FeSnAl (space group I4mm)
functional: DFT-LDA
N(E) within ~0.2 eV of E_F: 0.376 states/eV per atom
mean carrier speed at the Fermi energy: 3.594 10⁵ m/s
spin polarisation near the Fermi level: 2.65 %
largest local magnetic moment (spin contribution): 1.039 μ_B
magnetocrystalline anisotropy K per atom (K > 0 for an easy axis): 0.020 meV per atom
uniaxial magnetocrystalline anisotropy constant K_u (positive for easy axis): 0.217 MJ/m³

MoNiAg2Al6 (space group Amm2, No. 38), -3% uniaxial strain along [100], other dimensions held
functional: vdW-DF-cx
N(E) within ~0.2 eV of E_F: 0.336 states/eV per atom

CS2 (space group P6_3/mmc, No. 194), at 1.5 GPa
functional: SCAN
N(E) within ~0.2 eV of E_F: 0.563 states/eV per atom

BaSr2PdO5 (space group Immm, No. 71)
functional: r²SCAN-L
N(E) within ~0.2 eV of E_F: 0.285 states/eV per atom